DFT results

Calculations on H trapped at a vacancy of Si in ZrSi2 in Cmcm (the lowest of the inequivalent Si sites, H next to 2 Zr and 2 Si) with DFT (r2SCAN) yield a ħω_min of the three H normal modes (frozen host) of 49 meV, a second-lowest of the three local vibrational mode energies of H (host atoms fixed) of 110 meV and a highest vibrational mode energy ħω of H (host atoms fixed) of 143 meV.
Calculations on H_i migration in cubic Mo in No. 229 (highest saddle point along the three-dimensional migration path, H with 5 Mo in its first coordination shell) with DFT (r2SCAN) yield a lower vibrational energy ħω of H perpendicular to the migration path (host atoms fixed) of 166 meV and a higher vibrational energy ħω of H perpendicular to the migration path (host atoms fixed) of 250 meV.
With DFT (r2SCAN), we obtain for H trapped at a vacancy of Zr in hexagonal ZrB2 in No. 191 (hydrogen with 1 B in its first coordination shell) a ħω_min of the three H normal modes (frozen host) of 126 meV, a second-lowest of the three local vibrational mode energies of H (host atoms fixed) of 136 meV and a highest vibrational mode energy ħω of H (host atoms fixed) of 197 meV.
Calculations on H_i migration in cubic IrAl in No. 221 (highest saddle point along the three-dimensional migration path, H adjacent to 1 Ir and 2 Al) with DFT (r2SCAN) (remark: the real crystal is probably full of vacancies, unlike this ideal one) yield a lower vibrational energy ħω of H perpendicular to the migration path (host atoms fixed) of 194 meV and a higher vibrational energy ħω of H perpendicular to the migration path (host atoms fixed) of 216 meV.